Simulation summary

Calculations on ordered Ge0.5Si0.5O2 [F-43m] (fixed SnSiO4 cell) with GGA-PBEsol (remark: doubtful) yield a hole conductivity effective mass (directional harmonic mean) of 1.831 m_0. Calculations on 4H-silicon carbide [P63mc] (-1.5% equibiaxial strain in (10-10)) with GLLB-SC yield a hole conductivity effective mass (directional harmonic mean) of 0.620 m_0. Experiment gives unstrained SiC (4H, P63mc) a hole mass of 1 m_e (density-of-states).